Calculated properties

* MgTi4O8 (R-3m), +1.6% biaxial strain in the (0001) plane: r2SCAN cell volume per atom 11 Å^3/atom
* Li2NaBi (Fm-3m): RPBE cell volume per atom 22 Å^3/atom